DFT results

Crystal; Case; Functional; Remark; Intrinsic-atomic-orbital (IAO) charge of Hf (ground state) [e]
m-phase HfO₂(001) on an amorphous SiO₂ layer; "Hf atom (bonded to 6 O at 1.95 to 2.23 Å and 1 H at 2.43 Å; bonded to the added H; 1.1 Å into the monoclinic HfO2 from the interface) at interstitial H (charge -1; 0.8 Å into the amorphous SiO2 from the interface) in a stack"; DFT-HSE06; one small model of the interface; 1.54
amorphous InGaZnO₄ with an amorphous HfO₂ overlayer; "Hf atom (bonded to 7 O at 2.00 to 2.61 Å; 5.4 Å into the amorphous HfO2 from the interface) in a stack"; DFT-HSE06; one small model of the interface; 1.57
amorphous HfO2 on amorphous Al2O3; "Hf atom (bonded to 7 O at 1.97 to 2.50 Å; 3.4 Å from the defect's centre; 1.0 Å into the amorphous HfO2 from the interface) at interstitial H (charge +1; 1.9 Å into the amorphous Al2O3 from the interface) in a stack"; DFT-HSE06; one small model of the interface; 1.58
Hf₀.₅Zr₀.₅O₂-on-SiO₂ dielectric stack on the (001) surface of silicon; "Hf atom (bonded to 5 O at 1.96 to 2.17 Å; 0.7 Å into the amorphous SiO2 from the SiO2/Hf0.5Zr0.5O2 interface nearest the channel's upper face) in a stack"; DFT-HSE06; one small model of the interface; 1.69